Calculated properties

r²SCAN+D4 run on BaSe3 in Cmcm finished: energy of formation = -1.17 eV per atom
optB88-vdW run on NbTa2CN2 (11-20) in P3m1, 4.4 Å film finished: density of states within about 0.2 eV of the Fermi level = 0.886 states/eV per atom
r²SCAN+D3(BJ)-ATM run on scheelite-type LuVO4 in I41/a, (101) surface, 9.0 Å film finished: calculated band gap = 3.46 eV [experiment: bulk LuVO4 (I41/amd): band gap 3.8 eV (single crystal)]
DFT-HSE06 run on Ga7AlAs2Sb6 in Pm finished: calculated widest gap near the Fermi level = 0.442 eV, calculated gap between filled and empty levels = 0.442 eV
vdW-DF2 run on delafossite AlCuO2 in R-3m, point defect Cr_Al, 1 in 16 finished: net spin moment of the cell = 3 μB, largest spin moment on one atom = 2.768 μB
DFT-HSE06 run on SnCs2Sb2 in C2/c, point defect Si_Sb, 1 in 12 finished: substitution energy = 1.71 eV
DFT-r2SCAN run on Y3Rh2ZnAu2 in Ama2 finished: volume = 20.6 Å³ per atom
DFT-HSE06 run on ordered KTa0.5Nb0.5O3 in Cm, neutral point defect V_K (site 1 of 2), 30-atom cell (remark: doubtful: the k-mesh, or the interpolation on it, may be too coarse) finished: calculated widest gap near the Fermi level = 3.186 eV [experiment: undoped KTa0.5Nb0.5O3 (alloy): band gap 3.6 eV]
DFT-r2SCAN run on La5As4S (110) in I4/mmm, 9.1 Å film finished: surface energy = 0.64 J/m²
DFT-HSE06 run on ZrHfC in P3m1 (remark: doubtful: it includes the strain energy of another functional's geometry) finished: energy of formation = -0.72 eV per atom
SCAN run on InMgLiO3 (010) in Imm2, 4.3 Å film finished: ionization potential = 5.62 eV
DFT (LDA) run on AgPd14Hf in P4/mmm, neutral point defect V_Pd (site 1 of 5), 32-atom cell finished: density of states within about 0.4 eV of the Fermi level = 1.114 states/eV per atom
DFT-PBEsol run on ordered Sn0.25Si0.25Ge0.5 in P3m1, point defect Mn_Si (next to 1 Ge and 3 Si), 1 in 8 finished: lattice constant a = 4.078 Å, lattice constant c = 13.64 Å, mean distance from the doped site to its 4 nearest neighbours = 2.411 Å, change in volume per atom = -0.224 %
DFT-PBEsol run on Pd4Zr3Sb4 in P1, neutral point defect V_Zr (11-fold site), 33-atom cell finished: density of states within about 0.4 eV of the Fermi level = 0.479 states/eV per atom
r²SCAN+D3(BJ)-ATM run on Ga6Se5S, neutral point defect V_Se (site 4 of 5) in a sheet, 36-atom cell, from the pure elements (remark: doubtful: it includes the strain energy of another functional's geometry) finished: defect formation energy = 3.09 eV
optPBE-vdW run on Rh2Cu5 in P-1, Zn substituting for Cu (next to 8 Cu and 4 Rh), 1 in 20 finished: density of states within about 0.4 eV of the Fermi level = 0.919 states/eV per atom